Formula & System & Functional & Remark & Result \\
\hline
an extra La atom in amorphous Ti47N33O20 & relaxed from the largest voids, mean over sites & RPBE on r2SCAN geometries & the same calculation in r2SCAN missed its lab check; a learned potential made the glass; other atoms move most in some hops; the glass settled further at some sites; single hops understate the barrier to diffusion & barrier of the easiest single hop 1.62 eV; solution energy at the easiest hop's saddle (against bulk La) 0.96 eV \\
interstitially incorporated Pd in amorphous W36Si14N50 & largest-void insertion with ionic relaxation, mean of the per-site values & r2SCAN & this method missed its lab check; a learned potential made the glass; single hops understate the barrier to diffusion & barrier of the easiest single hop 0.98 eV \\
interstitially incorporated Li in amorphous Cu50Zr50 & largest-void insertion with ionic relaxation, mean of the per-site values & r2SCAN & this method missed its lab check; a learned potential made the glass; single hops understate the barrier to diffusion & barrier of the easiest single hop 0.70 eV \\
an extra Na atom in amorphous Ni55W45 & relaxed from the largest voids, mean over sites & r2SCAN & this method missed its lab check; a learned potential made the glass; single hops understate the barrier to diffusion & barrier of the easiest single hop 1.86 eV \\
an extra Pt atom in amorphous TaC & relaxed from the largest voids, mean over sites & PBEsol on r2SCAN geometries & the same calculation in r2SCAN missed its lab check; a learned potential made the glass; the glass settled further at some sites; some hops end in hardly any well; single hops understate the barrier to diffusion & barrier of the easiest single hop 1.93 eV; solution energy at the easiest hop's saddle (against bulk Pt) 1.03 eV \\
interstitially incorporated Sn in amorphous Ta2N & largest-void insertion with ionic relaxation, mean of the per-site values & RPBE on r2SCAN geometries & the same calculation in r2SCAN missed its lab check; a learned potential made the glass; single hops understate the barrier to diffusion & barrier of the easiest single hop 1.97 eV \\